When Rh thermal ALD on Rh(100) (precursor: Rh(C5H5)(C2H4)2, reactant: HCOOH) (doses: 10 Pa for 2 s then 100 Pa for 10 s, with 5 s purges) is calculated with a mean-field microkinetic model on optB88-vdW//rev-vdW-DF2 (worse than guessing on published processes) (remark: this model missed its lab check; the precursor already loosens a ligand as it lands; the model has no sink for the precursor's carbon, so any that stays limits growth; no growth of Rh, with solid C favoured; that may be false, as this functional puts deposition too far uphill), the net Rh loading per cycle at T = 100 °C is 0.017 atoms/nm², the net Rh loading per cycle at T = 200 °C is 0.00 atoms/nm² and the net Rh loading per cycle at T = 300 °C is 0.041 atoms/nm².